Computed values

With HSE06+D3, we obtain for Zn2ZrTiN4 (space group #6) a calculated smallest valence-to-conduction band separation at the same k-point of 2.78 eV and a volumetric mass density of 6.09 g/cc. With HSE06, we obtain for Al2TeS2 (space group #109) a calculated smallest valence-to-conduction band separation at the same k-point of 3.63 eV. Calculations on PbP2O7 (space group R-3) with HSE06 yield a calculated smallest valence-to-conduction band separation at the same k-point of 4.46 eV. With r2SCANh, we obtain for SrSnAs2 (space group #140) a calculated smallest valence-to-conduction band separation at the same k-point of 1.24 eV and a volumetric mass density of 5.64 g/cc. With HSE06, we obtain for Be9Te6Se2Br2 (space group Pmm2) a calculated smallest valence-to-conduction band separation at the same k-point of 2.53 eV. Calculations on KNbTe2 (space group #194) with HSE06 yield a calculated smallest valence-to-conduction band separation at the same k-point of 0.96 eV. Calculations on BaYInTe4 (space group Pnma) with HSE06 yield a calculated smallest valence-to-conduction band separation at the same k-point of 1.20 eV. With HSE06, we obtain for YGa3Br6 (space group #146) a calculated smallest valence-to-conduction band separation at the same k-point of 3.89 eV. Calculations on KSiBO4 (space group #82) with HSE06 yield a calculated smallest valence-to-conduction band separation at the same k-point of 7.19 eV. Calculations on Be2TeSe (space group P-4m2) with HSE06 yield a calculated smallest valence-to-conduction band separation at the same k-point of 2.60 eV. With HSE06, we obtain for NiInAsO6 (space group #149) a calculated smallest valence-to-conduction band separation at the same k-point of 3.26 eV. With HSE06, we obtain for ZnSiCl (space group #164) a calculated smallest valence-to-conduction band separation at the same k-point of 1.52 eV. Calculations on TlBi(PO4)2 (space group #82) with HSE06 yield a calculated smallest valence-to-conduction band separation at the same k-point of 3.39 eV. Calculations on BaHgO2 (space group #166) with HSE06 yield a calculated smallest valence-to-conduction band separation at the same k-point of 3.99 eV. Calculations on Tl2Cu2GeS4 (space group #13) with HSE06+D3 yield a calculated smallest valence-to-conduction band separation at the same k-point of 1.68 eV, a volumetric mass density of 6.57 g/cc and an E_hull (compound itself excluded from the hull) of 7 meV per atom. With r2SCANh, we obtain for RbNaMg2H6 (space group P4/mmm) a calculated smallest valence-to-conduction band separation at the same k-point of 4.54 eV and a volumetric mass density of 2.17 g/cc.